First-principles data

We ran r²SCAN on manganese tetraboride (space group Immm) and found that its longest distance from B to its first shell of neighbours is 2.186 Å. When MnBAsO (space group Pmc2_1) (at a pressure of 12 GPa) is calculated with GGA-PBEsol, the longest distance from B to its first shell of neighbours is 1.374 Å and the change in volume is -13.54 %.